First-principles data

crystal, case, functional, remark, energy of the initial state relative to the neutral dangling bond alone and HCl in the gas [eV]
Ge dangling bond bonded to two Si atoms and one Ge atom near the interface between SiO₂ and fully relaxed Si₀.₅Ge₀.₅(001), "0.9 Å into the Si0.5Ge0.5 from interface 1, total charge 0, reaction: Ge• + HCl → Ge-Cl + H", DFT-HSE06, "one path at one site in one model; the released atom ends up bonded, not free; an end point may not be fully relaxed; the path dips below its start; not checked against measurements", 1.02
Ge dangling bond bonded to two Si atoms and one Ge atom near the interface between SiO₂ and fully relaxed Si₀.₂₅Ge₀.₇₅(001), "0.9 Å into the Si0.25Ge0.75 from interface 1, total charge 0, reaction: among the atoms of Ge• + HCl, a step that breaks Cl-H and forms Ge-H and Si-Cl", HISS, "one path at one site in one model; only one step of a longer route, starting from an intermediate; not checked against measurements", 0.29